Computed values

| formula | functional | log10 of the hole concentration in cm⁻³ | thermal ionisation energy of the acceptor [eV] | supersaturation expressed as a chemical potential difference [eV] |
|---|---|---|---|---|
| 4H-SiC, doped with 10^20 cm⁻³ Al, grown at 2100 °C with anion share 1 | VASP (PBEsol with hybrid band edges) | 17.60 | 0.354 | -0.183 |